| formula | symmetry | system | method | remark | result |
|---|---|---|---|---|---|
| In3N2P | P3m1 | uniaxial strain ∥ [11-20]: +3% | SevenNet-0 (machine-learned potential) | without LO-TO splitting | maximum zone-center phonon frequency (no LO-TO splitting) 475 1/cm |
| A15 V3Pd | - | - | GGA-PBEsol | - | N(E) within ~0.2 eV of E_F 1.610 states/eV per atom; modulus of rigidity (Hill average) 84.91 GPa; E_Hill 225.3 GPa; C11 379.3 GPa; C12 135.0 GPa; C44 66.32 GPa |
| potassium lithium arsenide (KLi2As) | R3m | in the unit cell of KLi2P | r2SCAN meta-GGA | - | average nearest-neighbor distance 2.638 Å; avg. NN distance at the As site (6 neighbors) 2.528 Å |
| LaInOSe2 | P4/nmm | - | r2SCAN meta-GGA | without LO-TO splitting | maximum zone-center phonon frequency (no LO-TO splitting) 460 1/cm |
| Mg4TeSe3 | Pm-3m | +2% biaxial (111) strain at constant perpendicular cell length | PBEsol+D3(BJ)-ATM | - | strain energy 7.833 meV/atom; average in-plane stress (tensile positive) 2.863 GPa |
| La4Co3IrGe4 | I-42m | - | HSE06 hybrid DFT | - | N(E) within ~0.4 eV of E_F 0.402 states/eV per atom; degree of spin polarisation around E_F 6.64 %; maximum local spin moment 1.941 Bohr magnetons |
| D022 MoNi3 | - | - | vdW-DF2 | - | calculated band gap 0.00 eV |
| AgHg2TlSe2S2 | Cm | - | PET-MAD-S 1.6 (machine-learned potential) | without LO-TO splitting | maximum zone-center phonon frequency (no LO-TO splitting) 258 1/cm |
| Ag2AsS3 | Imm2 | (100) biaxial strain, ε = -4.5% | PET-OMat-S (machine-learned potential) | without LO-TO splitting | maximum zone-center phonon frequency (no LO-TO splitting) 359 1/cm |
| BaMgRh2N2 | P4/mmm | - | HSE12s | - | calculated band gap 0.00 eV |
| barium arsenide (BaAs3) | C2/m | (001) biaxial strain, ε = +0.8% | GGA-PBEsol | - | N(E) within ~0.2 eV of E_F 0.113 states/eV per atom; strain energy 0.740 meV/atom; average in-plane stress (tensile positive) 0.577 GPa |
| wurtzite MgTe | - | shear strain of +4.5% between the [11-20] and [0001] directions | r2SCAN meta-GGA | - | strain energy 2.483 meV/atom; shear stress σ_s 0.523 GPa |
| GaB4N3P2 | Imm2 | - | GFN1-xTB (tight binding) | - | B_0 170 GPa |
| titanium cobalt silicide (TiCoSi) | P4/nmm | - | GGA-PBEsol | - | average volume per atom 13.0 Å³/atom |
| LiHfPdGa | F-43m | - | SOGGA | - | static dielectric constant ε_0 25.3 |
| lithium titanium fluoride (Li2TiF6) | P-31m | - | PET-MAD-S 1.6 (machine-learned potential) | without LO-TO splitting | maximum zone-center phonon frequency (no LO-TO splitting) 591 1/cm |
| tin zinc selenide (SnZn4Se5) | Imm2 | +1% biaxial (001) strain at constant perpendicular cell length | GGA-PBEsol | - | lowest ω_opt(Γ) (< 0 if imaginary) 23.62 1/cm |
| barium gallium aluminum sulfide (BaGaAlS4) | P4/nbm | - | PET-MAD-S 1.6 (machine-learned potential) | - | C44 17.96 GPa; Poisson's ratio (Voigt–Reuss–Hill average) 0.258; polycrystalline longitudinal sound velocity 4.269 km/s; S-wave velocity of the polycrystalline material 2.438 km/s; θ_D^el 272.1 K |
| Ba2AgAuAsP | Cm | - | HSE06 hybrid DFT | doubtful: it includes the strain energy of another functional's geometry | alloy formation enthalpy from the P-6m2 parent compounds Ba2Ag2AsP and Ba2Au2AsP 2.493 meV/atom |
| Ca2Ni | I4/mcm | - | r2SCAN meta-GGA | - | average volume per atom 25.9 Å³/atom |
| lanthanum manganese silicide (LaMnSi) | P4/nmm | in the unit cell of LaMnGe | GGA-PBEsol | - | average nearest-neighbor distance 2.617 Å; avg. NN distance at the Si site (4 neighbors) 2.393 Å |
| Ag2ZrCl6 | R-3 | +2% biaxial strain in the (0001) plane, other dimensions held | PET-MAD-S 1.6+D3(BJ) (machine-learned potential) | without LO-TO splitting | maximum zone-center phonon frequency (no LO-TO splitting) 316 1/cm |
| intermetallic Co4Ni | I4/m | - | DFT-LDA | - | N(E) within ~0.4 eV of E_F 1.274 states/eV per atom; degree of spin polarisation around E_F -51.44 %; maximum local spin moment 1.569 Bohr magnetons |
| intermetallic ZrSn2Ga | I4/mmm | - | WC | - | N(E) within ~0.2 eV of E_F 0.708 states/eV per atom; ⟨v_F⟩ 4.484 10⁵ m/s |
| TiRhCu2 | P4/mmm | - | SCAN | - | calculated band gap 0.00 eV |
| intermetallic MgYAu2Ga2 | P-3m1 | - | GGA-PBEsol | - | C33 92.78 GPa; C44 30.88 GPa; Drude ħω_p (rms average over x, y and z) 6.002 eV; in-plane Drude plasma frequency 5.741 eV; ħω_p,c 6.491 eV; ρ_0λ averaged over transport directions 10.65 10⁻¹⁶ Ω m² |
| Mg2PH | R-3m | - | GGA-PBEsol | - | B_0 47 GPa |
| chalcopyrite CuAlTe2 | - | - | MS2 | doubtful: it includes the strain energy of another functional's geometry | formation enthalpy -0.35 eV atom⁻¹ |
| indium gallium antimonide (InGaSb2) | Pmm2 | - | PBEsol+D3(BJ) | doubtful: it includes the strain energy of another functional's geometry | formation enthalpy 0.01 eV atom⁻¹ |
| strontium gallium antimonide (SrGaSb) | P3m1 | - | BEEF-vdW | without LO-TO splitting | maximum zone-center phonon frequency (no LO-TO splitting) 158 1/cm |
| magnesium cadmium zinc oxide (Mg2CdZnO4) | P-4m2 | uniaxial strain ∥ [001]: +1% | r2SCAN+D3(BJ)-ATM | - | ε_∞ (isotropic average) 3.694; mean long-wavelength refractive index 1.922 |
| Ga2SbBi | I-42d | - | r2SCAN+rVV10 | - | N(E) within ~0.2 eV of E_F 0.012 states/eV per atom |